DFT results

clean Cu(111) surface, full inhibitor layer of pyridine (bound by pyridine → C5H4N* + ½ H2), inhibitor coverage 4.7 nm⁻² (molecules), 1.48 nm² cell; r2SCAN+rVV10 (remark: the full layer is unfavourable at 200 °C and 100 Pa); largest pinhole diameter after desorption of the least strongly bound molecule: 2.7 Å; A_vdW/A_surface, with A_vdW the area covered by the molecules' van der Waals spheres: 0.95; largest opening diameter: 1.0 Å; average layer height above the surface, taken at the molecules' uppermost atoms: 5.3 Å